formula  system  theory  remark  Al 2p3/2 BE (vs. E_vac of the adsorbate-free surface, one-point calibration to experiment) [eV]
clean α-Al₂O₃(0001) slab  surface Al atom (bonded to 3 O, and to F of the adsorbate; 0.7 Å above the adsorbate-free surface's top heavy atom) beside reacted CF2 (split into CF (on Al and O) and F (on Al)), coverage 0.73 × 10¹⁴ cm⁻²  HSE06 ΔSCF on r²SCAN+rVV10 geometries  its lab check passed, but had no case like this; its calibration, in a metal, may not carry over; other products may be lower  79.03